Simulation summary

zinc selenide (ZnSe) (P4/nmm) was studied in DD-RSH-CAM with spin-orbit coupling, where its calculated excess of the least direct gap over the band gap by DD-RSH-CAM equals 0.00 eV.